Task: estimate the HSE06 result for interstitial N in BN (F-43m) (charge 0, spin 1/2, about D2 symmetry, nucleus: B with 4 N at 1.55 to 1.56 Å, 6.03 Å from the atom with the most spin, mean of 4 alike) (remark: in a test radical the isotropic part was over 25% off the all-electron value).
Answer: smallest-magnitude ¹¹B A-tensor principal component 1.63 MHz, ¹¹B principal hyperfine component A2 (intermediate in magnitude) 1.73 MHz, largest-magnitude principal value of A(¹¹B) 1.94 MHz and part of the ¹¹B hyperfine constant a_iso due to core-electron spin polarization -0.03 MHz

Task: estimate the HSE06 result for the boron–carbon complex (BSi–CSi) in β-silicon nitride (charge +1, spin 1, about Cs symmetry, nucleus: B with 4 N at 1.55 to 1.61 Å, part of the defect, 1.61 Å from the atom with the most spin) (remark: in a test radical the isotropic part was over 25% off the all-electron value).
Answer: smallest-magnitude ¹¹B A-tensor principal component -9.07 MHz, ¹¹B principal hyperfine component A2 (intermediate in magnitude) -17.0 MHz, largest-magnitude principal value of A(¹¹B) -17.5 MHz and part of the ¹¹B hyperfine constant a_iso due to core-electron spin polarization 1.38 MHz